Simulation summary

When V2Mn (space group I4/mmm) (-0.5% (110) biaxial strain) is calculated with r²SCAN, the atomic volume is 12.1 Å³/atom. When Nb5Cr (space group Cmmm) (-3.6% biaxial strain in the (010) plane, other dimensions held) is calculated with SevenNet-l3i5 (machine-learned potential) (remark: without LO-TO splitting), the highest optical phonon frequency at Γ is 275 cm-1. When TaNbAs4 (space group Cm) (uniaxially strained by +3% along [001], zero transverse strain) is calculated with GAM, the lowest q = 0 optical phonon frequency ν_opt (minus sign if imaginary) is 108.1 cm-1. When Cd4SnTe5 (space group R3m) (on the lattice of Cd4ZnTe5) is calculated with r²SCAN, the theoretical direct band gap is 1.395 eV.